Calculations on Sr2ZrRuO6 (P4/mmm) with PBEsol (remark: not the ground state) yield a formation energy from the elements of -2.61 eV/atom.